Task: estimate the RPBE result for BaTm2ZnO5 (space group Pnma).
Answer: static dielectric constant 24.9
When BaTm2ZnO5 (Pnma) is measured, the static permittivity is 16.1 (at 9.9 GHz).